Simulation summary

* the gas-phase ligand exchange WF6 + Al(C2H5)3 → W(C2H5)F5 + Al(C2H5)2F: PBE0-D3(BJ)//ωB97X-D3(BJ) (remark: not checked against measurements) enthalpy change of the reaction at 298 K -45.6 kJ/mol
* Al(Me-amd)(CH3) adsorbed on Co(0001), Me-amd: N,N'-dimethylacetamidinate: rev-vdW-DF2 (remark: this method missed its lab check) reaction energy to form it from solid aluminum and gaseous CH$_4$, NH$_3$ and H$_2$ 2.32 eV
* clean C54-TiSi$_2$(001), reaction Ru(cymene)(chd) → C16H21Ru* + H* (by C-H scission; Ru(cymene)(chd) = (1,3-cyclohexadiene)(p-cymene)ruthenium), in-plane cell area 1.57 nm², pressure of the gas 10 Pa: transition-state theory on rev-vdW-DF2//r2SCAN+rVV10 (remark: this method missed its lab check on sticking probabilities; a higher saddle may lie on the way; the adsorbed molecule has a nearly broken bond; the slab has a lower form) Arrhenius activation energy of the reaction from the adsorbed state at 250 °C 0.27 eV, log10(k/s⁻¹) from the adsorbed state at 250 °C 10.5
* oxygen vacancy after N addition in the near-interface region of Al$_2$O$_3$ (amorphous) on In$_2$O$_3$(001) (bixbyite), 2.4 Å inside the bixbyite In$_2$O$_3$ layer, measured from interface 1: hybrid DFT (HSE06) (remark: one site in one model) net spin moment of the cell at charge 0 1 μ_B, shortest bond length of the N atom, to In, charge state 0 2.123 Å, IAO partial charge on N (charge state 0) -0.69 e, peak single-atom spin from Hirshfeld population analysis, on N, in the 0 charge state 0.74 μ_B
* InGaZnO$_4$ (amorphous, quench rate = 3 K/ps), Ga atom (bonded to 4 O at 1.86 to 1.97 Å), undefected host, quenched structure no. 5: r2SCAN with semicore states (remark: such values missed their lab check; a learned potential made the glass; the sign means little, as η is near 1) ⁷¹Ga QCC (C_Q) -30.1 MHz
* α-quartz SiO2 (space group P3221), interstitial B, charge -1, atom: Si with 3 O at 1.63 to 1.65 Å and 1 B at 1.96 Å, 2.0 Å from the defect: PBEsol ΔSCF on r2SCAN geometries (remark: such values missed their lab check; the frozen core may make Si's shifts 10 to 20% too large) Si 2p binding energy shift with respect to the pristine bulk -2.18 eV
* isolated Fe⁰–Rh⁰ atom pair, lowest-energy electronic solution found, classical scattering integral over the repulsive part of the pair potential, energy as E$_{CM}$: scalar-relativistic LDA (remark: not checked against measurements) elastic momentum-transfer cross section Q$_m$ at 100 eV 3.62 Å², elastic momentum-transfer cross section Q$_m$ at 300 eV 2.37 Å², elastic momentum-transfer cross section Q$_m$ at 1000 eV 1.36 Å², elastic momentum-transfer cross section Q$_m$ at 3000 eV 0.735 Å²
* the asymmetric 46.4° grain boundary (12 -11 5)/(16 -3 -5) (Σ29) in L12 Al3Sc: DFT (r2SCAN) (remark: not checked against measurements) grain-boundary energy γ$_{GB}$ 1.12 J m⁻²